Compound & Symmetry & Method & Result \\
\hline
CsAc₂CuSeS₃ & R3m, #160 & DFT (r2SCAN) & formation energy from the elements -1.8 eV/atom \\
BaTeO₃ & R3m, #160 & r2SCAN, of the electrons alone, at long wavelengths & RI 2.114; optical birefringence 0.115 \\
Cu₃Al₃Ge₈Se₁₄ & C2, #5 & DFT (r2SCAN) & averaged effective mass of the heavier carrier type (electron or hole) 1.20 mₑ \\
AgHg₂SbI₂ & I-42d, #122 & DFT (r2SCAN) & electron DOS mass 0.11 mₑ; m*_e along the lightest axis 0.12 mₑ; maximum directional electron effective mass 0.13 mₑ; interband spacing to the next-higher band at the electron band edge 2.62 eV; hole DOS mass 0.97 mₑ; lowest hole effective mass in any crystal direction 0.77 mₑ \\
RbN₃ & C2/m, #12 & r2SCAN+rVV10 & lowest optical phonon frequency at Γ 123 1/cm; highest phonon frequency at Γ with the non-analytical term correction 2207 1/cm \\
BaTa₂S₄ & Pmm2, #25 & hybrid DFT (HSE06) & calculated direct band gap 1.25 eV; calculated E_g (with SOC) 0.94 eV \\
Tl₂Te₂Se & Pnma, #62 & DFT (r2SCAN) & optical permittivity ε_opt 13.07; lowest optical phonon frequency at Γ 17 1/cm; highest phonon frequency at Γ with the non-analytical term correction 200 1/cm \\
Li₂NiAt₆ & P-31m, #162 & r2SCAN with spin-orbit coupling & electronic band gap (r2SCAN meta-GGA, SOC included) 0.00 eV \\